Compound & Symmetry & Case & Functional & DOS near E$_F$ (about ±0.4 eV) [states/eV per atom] & Degree of spin polarisation around E$_F$ [%] & Total spin magnetic moment of the cell [μ_B] & Highest spin magnetic moment among all atomic sites [μ_B] \\
\hline
RhCo$_3$Ni$_2$Al$_6$ & No. 69 & point defect Ag$_\text{Ni}$, 1 in every 4 substituted & GGA-PBEsol & 0.539 & -4.05 & 1.832 & 0.414 \\